MACE-MPA-0+D3(BJ) (machine-learned potential) run on rhombohedral Bi2RuTiO6 (space group R-3m, #166), P = 4.5 GPa finished: volume = 12.4 Å³ per atom
LAK run on cubic Sr6TaSe8 (space group Fm-3m, #225) finished: density of states within about 0.4 eV of the Fermi level = 0.468 states/eV per atom
LDA run on orthorhombic Co2C (dicobalt carbide) (space group Pbcn, #60), constrained to the Co2N lattice finished: density of states within about 0.4 eV of the Fermi level = 1.071 states/eV per atom
PBEsol run on tetragonal Cs2RuCl5Br (space group I4mm, #107), uniaxial strain ε = +1.5% along [100] finished: net moment = 0.22 μB per atom